* Cd₃GeI₈ (R3̄m): TPSS (remark: doubtful: it includes the strain energy of another functional's geometry) energy of mixing from GeI2 and CdI2 in the R-3m structure 3.532 meV/atom